DFT results

GeTe(130) surface (Cmcm) / r2SCAN+D4 / E_surf 0.24 J m⁻²
BaCd11 (I41/amd), (110) surface / r²SCAN / workfunction 3.54 eV
AgAlO2 (P63/mmc) / r2SCAN+U+rVV10 / ΔEf -2.25 eV/atom
ZrTaS4(001) surface (P2/m) / r2SCAN+D4 / workfunction 5.30 eV
Sm3Cu4Sn4(001) surface (Immm) / r²SCAN / E_surf 1.27 J m⁻²
GeSiS3 (P21/c) / r2SCAN+rVV10 / mass density 2.83 g cm⁻³ / energy relative to competing phases 26 meV/atom / E_coh 4.15 eV/atom
Ba16HgMn7I48 (P-1) / r2SCAN+U+rVV10 / smallest principal value of the conduction-band effective mass tensor 37.11 mₑ / splitting between the lowest and next conduction bands at the conduction band minimum 1.43 eV / closest approach in energy of the next band to the lowest conduction band in the vicinity of the CBM 1.32 eV / splitting between the spin-up and spin-down conduction band minima 0.00 eV / smallest principal effective mass of holes 4.02 mₑ / hole effective mass in the heaviest direction 32 mₑ
CaLaBi (I4/mmm) / r²SCAN / average volume per atom 33.6 A^3/atom
Ca2MgIrO6 (P21/c) / r²SCAN / shear modulus 78 GPa / Young's modulus 200 GPa
Tb2Er3Ge4 (P21/c) / r²SCAN (remark: 4f moments left out) / total magnetic moment per atom 0.00 μB/atom
LiAsF6 (R-3) / G0W0@r2SCAN / calculated G0W0 band gap 11.46 eV
Zn3WN4 (Pmn21) / G0W0 with the Bethe-Salpeter equation (from r2SCAN) / energy of the lowest-lying direct excitonic state at the G₀W₀+BSE level 3.78 eV / calculated exciton binding energy included in the optical gap 0.29 eV
Li4CaP2 (R-3m) / r2SCANh / total magnetic moment per atom 0.00 μB/atom
Sc6Mg2O (Fm-3m) / r2SCAN+rVV10 (remark: the magnetic order is undecided) / maximum local magnetic moment 0.08 Bohr magnetons / net magnetization 0.07 T / magnitude of the spin polarization at the Fermi level 21 % / energy advantage of parallel spin alignment over the best alternative arrangement 1 meV per magnetic atom
Pr3CoC4(310) surface (C2/m), nonmagnetic calculation / r²SCAN / E_surf 1.19 J m⁻²
Y2CuGeBi (P63/mmc) / r²SCAN / total magnetic moment per atom 0.00 μB/atom